DFT results

The (101̄7) surface of dihafnium nitride (Hf₂N) (space group R3̄m) was studied in r²SCAN+rVV10, where its work function equals 3.58 eV.
Within r²SCAN+rVV10, an O₂₀Sb₄Si₄SrTl₂(0001) slab (space group P3̄1m) (another cut) is found to have a surface energy of 1.05 J/m2.